DFT results

crystal & symmetry & case & functional & maximum long-time d-shell magnetic moment in the paramagnetic phase [μB] & largest instantaneous d-electron local moment [μB] & quasiparticle mass enhancement \\
\hline
Rh5CrV2 & Amm2, No. 38 & Amm2 site ordering, fraction of unlike pairs = 50% & PBEsol+DMFT & 0.986 & 2.380 & 1.522 \\